formula	symmetry	theory	result
SrZn2Pd3	P6/mmm	PBEsol	elastic constant C33 209.2 GPa; elastic constant C44 51.11 GPa; highest zone-centre vibration of the computed cell 254.8 cm⁻¹; Poisson's ratio (Hill average) 0.291; longitudinal speed of sound in a polycrystal 4.627 km/s; transverse speed of sound in a polycrystal 2.511 km/s
In4NPAs2	P-42m	HSE12s	elastic constant C33 109.5 GPa; elastic constant C44 43.60 GPa; Poisson's ratio (Hill average) 0.302; Vickers hardness (empirical estimate) 5.284 GPa; longitudinal speed of sound in a polycrystal 4.651 km/s; transverse speed of sound in a polycrystal 2.479 km/s
Ca2CdP2	P3m1	PBEsol	elastic constant C33 60.25 GPa; elastic constant C44 40.99 GPa; Poisson's ratio (Hill average) 0.263; longitudinal speed of sound in a polycrystal 5.062 km/s; transverse speed of sound in a polycrystal 2.871 km/s; elastic Debye temperature 332.1 K
Y3PdZn3Si2	P-62m	PBEsol	elastic constant C33 147.3 GPa; elastic constant C44 83.09 GPa; Poisson's ratio (Hill average) 0.278; longitudinal speed of sound in a polycrystal 5.088 km/s; transverse speed of sound in a polycrystal 2.821 km/s; elastic Debye temperature 353.2 K
Y6NbO12	R-3	PBEsol	elastic constant C33 277.2 GPa; elastic constant C44 57.66 GPa; Poisson's ratio (Hill average) 0.323; longitudinal speed of sound in a polycrystal 6.768 km/s; transverse speed of sound in a polycrystal 3.460 km/s; elastic Debye temperature 487.3 K
Au4In3GaO8	P-3m1	PBEsol	elastic constant C33 368.4 GPa; elastic constant C44 19.17 GPa; Poisson's ratio (Hill average) 0.381; longitudinal speed of sound in a polycrystal 4.379 km/s; transverse speed of sound in a polycrystal 1.920 km/s; elastic Debye temperature 268.2 K
CaFeMnP2	I-4m2	HSE06	elastic constant C33 98.78 GPa; elastic constant C44 64.10 GPa; Poisson's ratio (Hill average) 0.137; longitudinal speed of sound in a polycrystal 6.526 km/s; transverse speed of sound in a polycrystal 4.234 km/s; elastic Debye temperature 566.3 K
Ge3C	R3m	GFN1-xTB (tight binding)	elastic constant C33 197.4 GPa; elastic constant C44 38.02 GPa; Poisson's ratio (Hill average) 0.360; Vickers hardness (empirical estimate) 4.366 GPa; longitudinal speed of sound in a polycrystal 5.072 km/s; transverse speed of sound in a polycrystal 2.374 km/s